Computed values

With rev-vdW-DF2, we obtain for the C2H4 adsorbate on a Sc/Si-terminated ScSi(010) slab (bulk axes c < a < b) a minimum bond length from adsorbed-species carbon to surface scandium of 2.27 Å, a longest intra-adsorbate C-H bond length of 1.12 Å and a carbon–carbon bond length in the adsorbate of 1.47 Å.